formula & system & theory & remark & charge state stable throughout the band gap of amorphous In$_{3}$GaZn$_{2}$O$_{8}$ [e] \\
\hline
complex of one oxygen vacancy and 2 fluorine atoms near the a-HfO$_{2}$/a-In$_{3}$GaZn$_{2}$O$_{8}$ interface & 2.9 Å into the a-In$_{3}$GaZn$_{2}$O$_{8}$ from interface 1 & r2SCAN & one site in one model; shallow levels aren't counted & 0.00 \\
an O vacancy near the interface of amorphous Al2O3 on amorphous In3GaZn2O8 & 2.0 Å into the amorphous Al2O3 from interface 1, at a site bonded to 2 Al + 1 In & HISS & one site in one model; shallow levels aren't counted; a nearby site is lower; a lower state of another sort isn't counted; a lower structure may be missing & 2 \\